DFT results

MS2 run on MgZnSe2 (P3m1), +2% biaxial strain in the (0001) plane finished: hole effective mass m_h* harmonically averaged over directions = 0.445 m_e